With r2SCAN, we obtain for Si-doped α-Ga2O3 (R-3c) with 6.25% of the Ga sites substituted (2.6×10²¹ cm⁻³) (periodic array of neutral dopants, at the undoped r2SCAN lattice) (remark: the same calculation in HSE06 missed its lab check) an optical effective mass change with SOC relative to the value without SOC (undoped host, rigid bands, equal electron count) of 0.0 %.